DFT results

r2SCAN+rVV10 run on HfO₂ (polar orthorhombic Pca2₁) doped with Er on 6.25% of the cation sublattice and charge-balanced by vacancies on 1.56% of O sites, (001) film at 0% biaxial strain, one quasi-random Hf30Er2O63 cell, lowest unconstrained path found for polarization reversal in 32 formula units (remark: not checked against measurements; the path passes a structure below both polar states) finished: energy barrier to polarisation reversal, ΔEb = 34.1 meV per formula unit
DFT (PBEsol) run on wurtzite AlN with Ca on 16.7% of the cation sites and Si on 16.7% of the cation sites, (0001) film at -3% biaxial strain, one quasi-random Al32Ca8Si8N48 cell, uniform polarization reversal through the layered hexagonal structure (remark: not checked against measurements) finished: energy barrier to polarisation reversal, ΔEb = 574.9 meV per formula unit, energy difference between the reversed and initial states at fixed dopant positions = -10.1 meV per formula unit, Psp (half the switching charge along c) = 141.1 μC cm⁻²
HSE06 on r2SCAN+rVV10 geometries run on La,Gd-codoped polar orthorhombic (Pca2_1) Hf₀.₅Zr₀.₅O₂ with La on 3.12% and Gd on 3.12% of the cation sites and compensating vacancies on 1.56% of the O sites, stress-free, one quasi-random Hf15Zr15LaGdO63 cell, uniform polarization reversal with oxygen crossing the cation planes, through Pbcm (remark: not checked against measurements) finished: energy barrier to polarisation reversal, ΔEb = 165.8 meV per formula unit
HSE06 on r2SCAN+rVV10 geometries run on Hf₀.₅Zr₀.₅O₂ (polar orthorhombic Pca2₁) doped with Mg on 6.25% of the cation sublattice and charge-balanced by vacancies on 3.12% of O sites, (111) film at 0% biaxial strain, one quasi-random Hf15Zr15Mg2O62 cell, lowest unconstrained path found for polarization reversal in 32 formula units (remark: not checked against measurements) finished: energy barrier to polarisation reversal, ΔEb = 24.1 meV per formula unit
DFT (PBEsol) run on wurtzite ZnO with Cd on 8.33% of the cation sites, (0001) film at +1% biaxial strain, one quasi-random Zn44Cd4O48 cell, lowest unconstrained path found for polarization reversal in 48 formula units (remark: not checked against measurements) finished: energy barrier to polarisation reversal, ΔEb = 53.3 meV per formula unit
r2SCAN meta-GGA run on HfO₂ (polar orthorhombic Pca2₁) doped with Gd on 12.5% of the cation sublattice and charge-balanced by vacancies on 3.12% of O sites, (111) film at 0% biaxial strain, one quasi-random Hf28Gd4O62 cell, uniform polarization reversal through the tetragonal structure (remark: not checked against measurements; the tetragonal structure is distorted) finished: energy barrier to polarisation reversal, ΔEb = 46.3 meV per formula unit, energy difference between the reversed and initial states at fixed dopant positions = 40.8 meV per formula unit, Psp (half the switching charge along c) = 36.2 μC cm⁻²
DFT (PBEsol) run on ferroelectric orthorhombic Hf₀.₅Zr₀.₅O₂ (space group Pca21) with 1.56% of the anion sites occupied by N and 1.56% by F, stress-free, one quasi-random Hf16Zr16O62NF cell, uniform polarization reversal with the polar and spacer layers swapping roles (remark: not checked against measurements; another path to the same state is lower) finished: energy barrier to polarisation reversal, ΔEb = 106.3 meV per formula unit
DFT (PBEsol) run on (Zn, Hf)-codoped w-AlN with Zn on 8.33% and Hf on 8.33% of cation sites, (0001) film at -3% biaxial strain, one quasi-random Al40Zn4Hf4N48 cell, uniform polarization reversal through the layered hexagonal structure (remark: not checked against measurements) finished: energy barrier to polarisation reversal, ΔEb = 553.2 meV per formula unit, energy difference between the reversed and initial states at fixed dopant positions = 5.0 meV per formula unit, Psp (half the switching charge along c) = 141.4 μC cm⁻²
r2SCAN+rVV10 run on cation-codoped polar orthorhombic ZrO₂ containing Sc (6.25% of cation sites) and W (3.12% of cation sites), stress-free, one quasi-random Zr29Sc2WO64 cell, uniform polarization reversal with oxygen crossing the cation planes, through Pbcm (remark: not checked against measurements) finished: energy barrier to polarisation reversal, ΔEb = 130.0 meV per formula unit, energy difference between the reversed and initial states at fixed dopant positions = 1.4 meV per formula unit, Psp (half the switching charge along c) = 67.4 μC cm⁻²
HSE06 on r2SCAN+rVV10 geometries run on wurtzite AlN with Ca on 16.7% of the cation sites and Zr on 16.7% of the cation sites, (0001) film at +3% biaxial strain, one quasi-random Al32Ca8Zr8N48 cell, uniform polarization reversal through the layered hexagonal structure (remark: not checked against measurements) finished: energy barrier to polarisation reversal, ΔEb = 151.7 meV per formula unit
DFT-LDA run on wurtzite GaN with Mg on 16.7% of the cation sites and Si on 16.7% of the cation sites, (0001) film at 0% biaxial strain, one quasi-random Ga32Mg8Si8N48 cell, lowest unconstrained path found for polarization reversal in 48 formula units (remark: not checked against measurements) finished: energy barrier to polarisation reversal, ΔEb = 99.9 meV per formula unit
HSE06 on r2SCAN+rVV10 geometries run on cation-codoped polar orthorhombic HfO₂ containing La (6.25% of cation sites) and Ta (6.25% of cation sites), (001) film at +2% biaxial strain, one quasi-random Hf28La2Ta2O64 cell, uniform polarization reversal through the tetragonal structure (remark: not checked against measurements; the path passes a structure below both polar states; the tetragonal structure is no minimum here, so the path may pass by others) finished: energy barrier to polarisation reversal, ΔEb = 30.9 meV per formula unit
r2SCAN+rVV10 run on Hf₀.₅Zr₀.₅O₂ (polar orthorhombic Pca2₁) doped with Ba on 3.12% of the cation sublattice and charge-balanced by vacancies on 1.56% of O sites, (111) film at +2% biaxial strain, one quasi-random Zr16Hf15BaO63 cell, lowest unconstrained path found for polarization reversal in 32 formula units (remark: not checked against measurements; the saddle is unconfirmed) finished: energy barrier to polarisation reversal, ΔEb = 25.5 meV per formula unit
r2SCAN+rVV10 run on (Mg, Ti)-codoped w-GaN with Mg on 8.33% and Ti on 8.33% of cation sites, (0001) film at +2% biaxial strain, one quasi-random Ga40Mg4Ti4N48 cell, lowest unconstrained path found for polarization reversal in 48 formula units (remark: not checked against measurements) finished: energy barrier to polarisation reversal, ΔEb = 92.8 meV per formula unit
HSE06 on r2SCAN+rVV10 geometries run on ZrO₂ (polar orthorhombic Pca2₁) doped with Lu on 6.25% of the cation sublattice and charge-balanced by vacancies on 1.56% of O sites, (001) film at -2% biaxial strain, one quasi-random Zr30Lu2O63 cell, uniform polarization reversal through the tetragonal structure (remark: not checked against measurements) finished: energy barrier to polarisation reversal, ΔEb = 29.8 meV per formula unit
r2SCAN+rVV10 run on (Sr, Sn)-codoped w-GaN with Sr on 4.17% and Sn on 4.17% of cation sites, stress-free, one quasi-random Ga44Sr2Sn2N48 cell, uniform polarization reversal through the layered hexagonal structure (remark: not checked against measurements) finished: energy barrier to polarisation reversal, ΔEb = 455.5 meV per formula unit, energy difference between the reversed and initial states at fixed dopant positions = 3.8 meV per formula unit, Psp (half the switching charge along c) = 129.8 μC cm⁻²